Computed values

formula & symmetry & case & method & IP [eV] \\
\hline
SrZnAsF & - & (100) film, about 8 Å thick, with P for the outermost As & PBEsol & 3.65 \\
AgGaS₂ (silver gallium sulfide) & Pmn2₁ & (010) facet, 15.8 Å film & HSE06 & 5.65 \\
scandium gallium aluminum oxide (ScGa₂AlO₆) & C2/c & (001) facet, 10.3 Å film & r2SCAN+rVV10 & 6.81 \\
strontium silver vanadium telluride (SrAgVTe₃) & P2₁/m & (010) facet, 8.4 Å film & optPBE-vdW & 4.33 \\
YScSb2 & - & (001) film, about 8 Å thick ({110} on the underlying cubic axes), with P for the outermost Sb & HSE06 & 3.66 \\
rhombohedral BaBiO3 & R-3 & (10-10) surface, 7.1 Å film & r2SCAN+SOC & 5.23 \\
ScIn2AlN4 & I-4 & (100) surface, 4.8 Å film & r2SCAN+D3(BJ) & 4.39 \\
hafnium zirconium titanium sulfide (Hf₂ZrTi₂S₁₀) & C2/m & two-dimensional (2D) nanosheet, 1 layer & LDA & 6.32 \\